Computed values

- spinel CdIn2O4, uniaxial strain ∥ [001]: -0.5%: HSE06 lowest zone-centre optic mode frequency (negative when imaginary) 89.03 cm-1
- Sr2PdAgN (P4/mmm): r²SCAN heat of formation -0.46 eV per atom
- trigonal In4P2AsSb (#156), -2% equibiaxial strain in (0001): PET-OMAD-S (machine-learned potential) lowest zone-centre optic mode frequency (negative when imaginary) 30.59 cm-1
- rhombohedral magnesium cadmium zinc sulfide (Mg2CdZn2S5) (#160): MS0 calculated band-gap energy 2.59 eV
- monoclinic lanthanum niobium oxide (LaNbO4) (#13): r²SCAN static dielectric constant 17.6; vs lab value: LaNbO4 (C2/c): static permittivity 19.3 (ceramic, at microwave frequency)
- trigonal Hg2PtCu3 intermetallic (#164): r2SCAN+SOC density of electronic states g(E) within roughly 0.2 eV on either side of the Fermi level 0.317 states/eV per atom
- Ga4SiGeS2 (I-4): MACE-MPA-0 (machine-learned potential) B_0 60 GPa
- cubic MgScCu2 intermetallic (#225), +2% equibiaxial strain in (111): LDA calculated band-gap energy 0.00 eV
- triclinic ZrWSn2Se4S4 (#2): PET-MAD-S 1.6 (machine-learned potential) B_0 36 GPa
- trigonal cesium lead iridium hydride (CsPbIrH6) (#156): LDA volume per atom 14.2 Å^3/atom
- orthorhombic Ga4N2AsSb (#25): r²SCAN density of electronic states g(E) within roughly 0.4 eV on either side of the Fermi level 0.173 states/eV per atom, highest Γ-point phonon frequency of the simulation cell 603.8 cm-1
- tetragonal HfRuPdGa intermetallic (#119): r²SCAN heat of formation -0.69 eV per atom
- trigonal potassium silver selenide (KAg3Se2) (#164): PBEsol elastic constant C13 10.54 GPa, elastic constant C33 11.50 GPa, elastic constant C44 10.30 GPa, ν_H 0.256, longitudinal wave speed c_L in a polycrystal 2.276 km s⁻¹, transverse sound velocity v_t of the polycrystalline aggregate 1.303 km s⁻¹
- tetragonal barium strontium indium nitride (BaSr3In4N4) (#107): PBEsol longitudinal wave speed c_L in a polycrystal 4.214 km s⁻¹, transverse sound velocity v_t of the polycrystalline aggregate 2.381 km s⁻¹, θ_D from the mean sound velocity 285.8 K
- MgHg2S3 (Cmc21): ωB97X calculated band-gap energy 6.21 eV
- tetragonal TaZrWMo intermetallic (#99): PET-OMat-S (machine-learned potential) elastic constant C44 28.31 GPa, ν_H 0.402, longitudinal wave speed c_L in a polycrystal 4.237 km s⁻¹, transverse sound velocity v_t of the polycrystalline aggregate 1.719 km s⁻¹, θ_D from the mean sound velocity 221.8 K
- HfTiMoNi (P4mm): PET-OMat-S (machine-learned potential) lowest zone-centre optic mode frequency (negative when imaginary) 95.25 cm-1
- tetragonal magnesium silver tin selenide (MgAg2SnSe4) (#111), uniaxial strain ∥ [001]: +1.5%: PET-MAD-S 1.6 (machine-learned potential) volume per atom 27.4 Å^3/atom
- trigonal cesium thallium titanium fluoride (CsTlTiF6) (#149): PBEsol lowest zone-centre optic mode frequency (negative when imaginary) -33.17 cm-1, average electronic part of the relative permittivity 2.364, polarization-averaged long-wavelength refractive index 1.538
- Cu2ZnSnS4 (I-4), +3% uniaxial strain along [001]: evGW0@r2SCAN calculated min. direct gap 1.000 eV
- tetragonal RbClF (#139): TPSS electron band mass 1.88 m0
- tetragonal barium gold oxide (BaAu2O2) (#141): PET-OMat-S (machine-learned potential) Hill-averaged shear modulus G_H 21.77 GPa, Hill-averaged Young's modulus 58.20 GPa, elastic constant C11 78.72 GPa, elastic constant C12 31.25 GPa, elastic constant C13 53.48 GPa, elastic constant C33 141.5 GPa
- cubic barium gold phosphide (Ba2AuP) (#225), +1.5% equibiaxial strain in (111): PBEsol (remark: doubtful) average electronic part of the relative permittivity 19.79, polarization-averaged long-wavelength refractive index 4.449
- tetragonal RhSn2 intermetallic (#140), (001)-plane biaxial strain: +2%, cell clamped out of plane: WC density of electronic states g(E) within roughly 0.2 eV on either side of the Fermi level 0.423 states/eV per atom